| crystal | space group | method | plasma frequency [eV] | rms Fermi velocity [×10⁵ m/s] | resistivity times mean free path [×10⁻¹⁶ Ω m²] | lowest plasma frequency [eV] | highest plasma frequency [eV] | resistivity times mean free path along best axis [×10⁻¹⁶ Ω m²] |
|---|---|---|---|---|---|---|---|---|
| SrPd₄Bi₂ | P4₂/mnm | DFT-r2SCAN | 3.31 | 4.79 | 23.1 | 2.67 | 4.31 | 14.8 |
| Ti₄Mo₂Au₃C₃ | C2/c | DFT-r2SCAN | 2.36 | 2.52 | 24.5 | 1.40 | 2.76 | 18.9 |
| La₃Ir₂PdSn₃ | P-62m | DFT-r2SCAN | 2.96 | 4.27 | 26.6 | 2.35 | 3.92 | 15.8 |
| YSc3Mg2 | P4/mmm | DFT-r2SCAN | 2.25 | 2.18 | 23.5 | 1.94 | 2.39 | 21.8 |
| Ca₂CuAu₃Ge₄ | P-4m2 | DFT-r2SCAN | 5.22 | 7.80 | 14.7 | 4.95 | 5.35 | 13.6 |
| SrPt₂Zn₂ | P4/nmm | DFT-r2SCAN | 4.03 | 6.18 | 21.1 | 2.98 | 4.46 | 17.2 |
| CrCo₂Zn₂ | I4/mmm | DFT-r2SCAN | 3.67 | 3.96 | 15.7 | 1.55 | 4.36 | 11.0 |
| Sc₂HfAs₂ | P4/mbm | DFT-r2SCAN | 2.52 | 3.21 | 26.2 | 2.25 | 2.97 | 18.1 |
| Ba₂SrAg | Cmcm | DFT-r2SCAN | 2.07 | 2.82 | 34.6 | 2.01 | 2.17 | 29.6 |
| La2PdCu3Sb4 | P-4m2 | DFT-r2SCAN | 4.26 | 8.56 | 26.3 | 1.62 | 5.09 | 19.2 |
| KCeCu2P2 | P-3m1 | DFT-r2SCAN | 0.93 | 1.56 | 121 | 0.08 | 1.13 | 80.7 |
| MgNi₃As₂ | C2/m | DFT-r2SCAN | 3.70 | 3.60 | 14.5 | 2.78 | 4.21 | 12.1 |